Simulation summary

crystal & symmetry & case & theory & result \\
\hline
B2PAs & P-4m2 & - & DFT (r2SCAN) & length of lattice vector a 3.292 Å; c-axis lattice parameter 4.662 Å; mass density 4.191 g cm⁻³; nearest-neighbor distance averaged over all atoms 2.000 Å; shortest B nearest-neighbour distance 1.983 Å; longest B–neighbour distance in the first coordination sphere 2.052 Å \\
tetragonal PrAgGa2Al & I-4m2, #119 & - & PBEsol+SOC & magnetic moment 0.44 Bohr magnetons per atom \\
rhombohedral Cd4SSe3 & R3m, #160 & - & Stillinger-Weber (force field) & average volume per atom 26.9 Å^3/atom \\
NbRu2Ti & Fm-3m & - & r²SCAN-L & ΔHf -0.49 eV per atom \\
rhombohedral Mg2STe & R3m, #160 & - & DFT (r2SCAN) & ΔHf -1.28 eV per atom \\
Mg4La5Y3 & I4/mmm & - & PET-OMat-S (machine-learned potential) & Hill-averaged shear modulus GH 17.94 GPa; isotropic Young's modulus in the Voigt–Reuss–Hill (VRH) scheme 44.95 GPa; highest zone-center phonon frequency of the computed cell 203.5 cm^-1; formation energy referenced to the P4/mmm phases of MgLa2 and MgY2 2.290 meV/atom; Poisson's ratio (Voigt–Reuss–Hill average) 0.253; longitudinal sound velocity vl (polycrystalline) 3.423 km/s \\
rhombohedral Sc2YAl2N5 & R3m, #160 & -1.5% biaxial strain in the (0001) plane & DFT-PBEsol & lowest optical-branch frequency at the BZ center (negative for an imaginary mode) 113.3 cm^-1 \\
monoclinic Sb2STeSe & P2/m, #10 & - & rVV10 & average volume per atom 29.1 Å^3/atom \\